crystal & system & functional & remark & core-level Co 2p3/2 binding energy (from the Fermi level, calibrated to one measured line) [eV] \\
\hline
clean Co(0001) & surface Co atom (bonded to H and 9 Co; level with the adsorbate-free surface's top heavy atom; one of 2 alike) beside reacted BuSH (split into C4H9S (on Co) and H (on Co)), coverage 1.19 per nm² & RPBE ΔSCF on r2SCAN+rVV10 geometries & its lab check passed, but had no case like this; its calibration, in a metal, may not carry over; other products may be lower; about the mean of a spin-split line & 778.19 \\